Simulation summary

| Formula | Symmetry | Case | Theory | Result |
|---|---|---|---|---|
| ilmenite-type LiNbO3 | R-3 | Pb substituting for Li, 1 in 8 | DFT-PBE | unit-cell edge length a 5.315 angstrom; cell parameter along the c axis 14.97 angstrom; average of the 6 shortest interatomic distances from the doping site 2.458 angstrom; change in average atomic volume 6.561 % |
| WTiC | P3m1, No. 156 | neutral W self-interstitial, 27-atom simulation cell, with respect to the elemental phases | DFT-PBE | E_form 7.51 eV |